orthorhombic cesium vanadium molybdenum oxide CsVMoO₆ (Ima2) by r2SCAN meta-GGA -> average volume per atom 14.8 Å³/atom
orthorhombic potassium sodium gallium phosphide K₂NaGaP₂ (Ibam), gap: HSE06, wavelength: 589, thickness: 500 by r2SCAN with independent particles and HSE06's gap -> IPA optical dielectric constant 6.21
monoclinic barium platinum vanadium oxide BaPtV₂O₈ (C2/m) by r2SCAN meta-GGA -> net magnetization 0.00 μB per atom
Ba3Ce2O7 (Cmc21) by r2SCAN meta-GGA -> average volume per atom 18.2 Å³/atom
orthorhombic bismuthyl fluoride (Pnma) by r2SCAN+rVV10 -> calculated density 8.58 g/cm^3, E_hull (compound itself excluded from the hull) 65 meV per atom, cohesive energy (E_coh) 4.04 eV/atom [lab value: BiOF (zavaritskite, P4/nmm): density = 9 g/cm³ (synthetic)]
K2Ge3O7 (C2/c) by r2SCAN+rVV10 -> average volume per atom 15.4 Å³/atom
rhombohedral lutetium oxide fluoride (R3̄m) by optB86b-vdW -> calculated density 8.36 g/cm^3, E_hull (compound itself excluded from the hull) 114 meV per atom
NaThTeF3 (P3m1) by r2SCAN meta-GGA -> theoretical E_g 2.38 eV